Computed values

Calculations on a freestanding Hf$_{0.5}$Zr$_{0.5}$O$_2$ membrane with (100) faces and 6 cation layers, derived from the centrosymmetric Pbcn polymorph (indexed on a 4.9 × 5.7 × 5.2 Å cell, Hf and Zr in alternate planes, at -1.5% biaxial strain, bare) with one-shot HSE06 on r2SCAN+rVV10 orbitals and geometries (remark: not checked against measurements; it may have no barrier to the lower form; only metastable; the k-mesh can miss a band edge) yield an ionization potential (IP) at the face with the higher vacuum level of 8.45 eV, a surface ionization potential on the side where the vacuum level lies lower of 8.01 eV, a χ (face with higher E$_{vac}$) of 3.20 eV, a depth of the conduction band minimum below the lower of the two surface vacuum levels of 2.76 eV and a calculated bandgap (counting any surface states) of 5.2 eV.
Calculations on an unsupported 8-cation-layer (001) slab cleaved from ferroelectric o-HfO$_2$ (Pca21) (polar axis c, with 1 × (F⁻ added on the positive face and O replaced by F on the negative face) per 26 Å² cell) with r2SCAN+rVV10 (remark: the same calculation in HSE06 missed its lab check; the k-mesh can miss a band edge) yield an ionization energy from the bulk VBM at the positive polar surface of 6.85 eV and an ionization energy from the bulk VBM at the negative polar surface of 7.62 eV.
With r2SCAN+rVV10, we obtain for an unsupported 8-cation-layer (101) slab cleaved from ferroelectric o-ZrO$_2$ (Pca21) (polar axis c, at +3% biaxial strain, bare) (remark: the same calculation in HSE06 missed its lab check; it may have no barrier to the lower form; only metastable; the k-mesh can miss a band edge) an ionization energy from the bulk VBM at the positive polar surface of 5.86 eV and an ionization energy from the bulk VBM at the negative polar surface of 6.75 eV.
With one-shot HSE06 on r2SCAN+rVV10 orbitals and geometries, we obtain for a free-standing brookite TiO$_2$(100) slab with 6 cation layers (indexed on a 9.2 × 5.4 × 5.1 Å cell, bare) (remark: this method missed its lab check; the k-mesh can miss a band edge) an E$_{vac}$ − E$_{VBM}$(bulk) averaged over both surfaces of 8.72 eV.